PET-OMat-S (machine-learned potential) predicts that the (10$\bar{1}$0) surface of Al$_{6}$Sc$_{2}$Y (space group P6/mmm) (film thickness 20.1 Å) has a surface energy of 1.1 J/m².
DFT (r2SCAN) gives a neutral vacant vanadium site (14-fold site) in V$_{6}$Ge$_{2}$P (space group P31m) (27-atom simulation cell) a largest shift of a host atom of 0.216 Å.
hybrid DFT (HSE06) gives the (110) surface of SnZn$_{2}$Mg$_{3}$ (space group P4/mmm) (film thickness 9.4 Å) a density of states within about 0.2 eV of the Fermi level of 0.303 states/eV per atom.
DFT (PBEsol) predicts that Co$_{3}$Ti (space group I4/mmm) has a magnetic moment of 0.7 μB per atom.
r2SCAN+rVV10 gives a 2D sheet of PbIn$_{2}$F$_{4}$ (space group I4/mmm) (3-layer) an ionization energy of 4.7 eV.
DFT (PBEsol) gives the (100) surface of SrZnO2 (space group Pnma) (14.5 Å film) an ionization energy of 5.1 eV.
HSE06+D3(BJ) gives a 2D sheet of TaScO$_{4}$ (space group P2/m) (layer count 1) a share of 589 nm light that the free film absorbs of 0.000 % and a share of 193 nm light that the free film absorbs of 10.48 %.
SCAN+rVV10 gives the (100) surface of CsCNSe (space group Pnma) (film thickness 12.1 Å) a calculated smallest direct gap of 4.290 eV.
LDA+U gives VNbTaO$_{6}$ (space group Cm) (remark: doubtful: it includes the strain energy of another functional's geometry) an energy of mixing from Ta2VO6 and Nb2VO6 in the C2/m structure of -0.852 meV/atom.
optB86b-vdW gives neutral Cr on the Mn site in Mn$_{2}$CrSi (space group P4/mmm) (32-atom simulation cell) a density of states within about 0.4 eV of the Fermi level of 0.796 states/eV per atom.
SOGGA predicts that Si substituting for Al in CaScAu4Al2 (space group R-3m) (1 in 8) (remark: doubtful: it includes the strain energy of another functional's geometry) has a substitution energy of 0.7 eV.
SevenNet-l3i5 (machine-learned potential) gives Si substituting for As in CaTaAs2 (space group R-3m) (1 in 14) a substitution energy of 0.9 eV.
PET-OMat-S (machine-learned potential) predicts that Pb substituting for In in a sheet of InGaSeTe (1 in 9) has a substitution energy of 0.7 eV.
hybrid DFT (HSE06) predicts that a neutral As-on-Ga antisite (site 1 of 2) in InGaAs2 (space group Pmm2) (24-atom cell) has a calculated gap between filled and empty levels of 0.000 eV.
M06-SX gives Sc$_{4}$SbTe$_{4}$ (space group C2/m) a density of states within about 0.4 eV of the Fermi level of 0.249 states/eV per atom.
hybrid DFT (HSE06) gives the (11$\bar{2}$0) surface of TiHfN (space group P3m1) (film thickness 9.3 Å) a work function of 3.1 eV.